Calculated properties

crystal & case & method & remark & result \\
\hline
germanium-doped ZrO2 in the polar Pca2_1 phase, Ge on 6.25% of cation sites & stress-free, one Zr30Ge2O64 SQS, homogeneous ferroelectric reversal, oxygen shifting across the cation planes via the Pbcm phase & PBEsol & not checked against measurements & switching barrier 143.2 meV per formula unit; energy of the reversed state relative to the start, with the dopants left in place 0.2 meV per formula unit; spontaneous polarization (half the charge switched along c) 75.8 μC/cm² \\
wurtzite Al0.75Sc0.25N in which Zn replaces 2.08% of the cations and O replaces 2.08% of the anions & unstressed, one Al35Sc12ZnN47O SQS, +P to −P along the lowest unconstrained path located, 48 f.u. switched & PBEsol & not checked against measurements & switching barrier 73.6 meV per formula unit \\
Lu-substituted wurtzite Ga0.75Sc0.25N (12.5% cation-site substitution) & zero pressure, single Ga30Sc12Lu6N48 SQS realization, uniform (no nucleation or domain walls) switching through the layered hexagonal structure & r2SCAN & not checked against measurements & switching barrier 190.8 meV per formula unit; energy of the reversed state relative to the start, with the dopants left in place 3.4 meV per formula unit; spontaneous polarization (half the charge switched along c) 109.9 μC/cm² \\
polar Pca2₁ phase of Hf0.5Zr0.5O2 with 12.5 cat.% Sb and compensating vacancies on 3.12% of O sites & unstressed, one Hf14Zr14Sb4O62 SQS, +P to −P along the lowest unconstrained path located, 32 f.u. switched & HSE06 on r2SCAN+rVV10 geometries & not checked against measurements & switching barrier 31.9 meV per formula unit \\
wurtzite Al0.75Sc0.25N with Mg on 6.25% of the cation sites and compensating vacancies on 2.08% of the N sites & stress-free, one quasi-random Al33Sc12Mg3N47 cell, lowest unconstrained path found for polarization reversal in 48 formula units & HSE06 on r2SCAN+rVV10 geometries & not checked against measurements & switching barrier 63.5 meV per formula unit \\
tin-doped HfO2 in the polar Pca2_1 phase, Sn on 6.25% of cation sites & stress-free, one Hf30Sn2O64 SQS, homogeneous ferroelectric reversal, oxygen shifting across the cation planes via the Pbcm phase & HSE06 on r2SCAN+rVV10 geometries & not checked against measurements & switching barrier 197.7 meV per formula unit \\
wurtzite Al0.67Sc0.33N with In on 8.33% of the cation sites & stress-free, one quasi-random Al28Sc16In4N48 cell, lowest unconstrained path found for polarization reversal in 48 formula units & r2SCAN & not checked against measurements & switching barrier 65.5 meV per formula unit \\
orthorhombic Pca2_1 HfO2 with Al and Sc on 6.25% and 6.25% of the cation sites and compensating V_O on 3.12% of the O sites & stress-free, one Hf28Al2Sc2O62 SQS, homogeneous ferroelectric reversal, oxygen shifting across the cation planes via the Pbcm phase & HSE06 on r2SCAN+rVV10 geometries & not checked against measurements & switching barrier 203.3 meV per formula unit \\
orthorhombic Pca2_1 ZrO2 with La and Si on 6.25% and 3.12% of the cation sites and compensating V_O on 1.56% of the O sites & unstressed, one Zr29La2SiO63 SQS, +P to −P along the lowest unconstrained path located, 32 f.u. switched & r2SCAN & not checked against measurements; its saddle is one of uniform reversal & switching barrier 30.7 meV per formula unit \\
polar orthorhombic (Pca21) ZrO2 & (111) film at -1% biaxial strain, uniform polarization reversal with the polar and spacer layers swapping roles & r2SCAN & not checked against measurements & switching barrier 39.2 meV per formula unit; spontaneous polarization (half the charge switched along c) 54.1 μC/cm² \\
wurtzite Al0.75Sc0.25N with Lu on 2.08% of the cation sites & stress-free, one quasi-random Al35Sc12LuN48 cell, uniform polarization reversal through the layered hexagonal structure & LDA & not checked against measurements & switching barrier 80.9 meV per formula unit; energy of the reversed state relative to the start, with the dopants left in place 7.0 meV per formula unit; spontaneous polarization (half the charge switched along c) 115.7 μC/cm² \\
polar Pca2₁ phase of HfO2 with 3.12 cat.% Mg and compensating vacancies on 1.56% of O sites & (111) film, biaxial strain ε = -1%, one Hf31MgO63 quasirandom cell, lowest-lying unconstrained +P to −P path found, 32 f.u. & r2SCAN+rVV10 & not checked against measurements & switching barrier 38.4 meV per formula unit \\
carbon-doped ZrO2 in the polar Pca2_1 phase, C on 6.25% of cation sites & unstressed, one Zr30C2O64 SQS, +P to −P along the lowest unconstrained path located, 32 f.u. switched & r2SCAN+rVV10 & not checked against measurements & switching barrier 60.3 meV per formula unit \\
Mg-substituted wurtzite ZnO (66.7% cation-site substitution) & unstressed, one Mg32Zn16O48 SQS, +P to −P along the lowest unconstrained path located, 48 f.u. switched & r2SCAN+rVV10 & not checked against measurements; the path passes a structure below both polar states; its saddle is one of uniform reversal & switching barrier 17.4 meV per formula unit \\
orthorhombic Pca2_1 Hf0.5Zr0.5O2 with La and Ge on 6.25% and 3.12% of the cation sites and compensating V_O on 1.56% of the O sites & unstressed, one Zr15Hf14La2GeO63 SQS, +P to −P along the lowest unconstrained path located, 32 f.u. switched & r2SCAN+rVV10 & not checked against measurements & switching barrier 22.0 meV per formula unit \\
orthorhombic Pca2_1 ZrO2 with Y and Ce on 6.25% and 3.12% of the cation sites and compensating V_O on 1.56% of the O sites & unstressed, one Zr29Y2CeO63 SQS, +P to −P along the lowest unconstrained path located, 32 f.u. switched & r2SCAN+rVV10 & not checked against measurements & switching barrier 27.6 meV per formula unit \\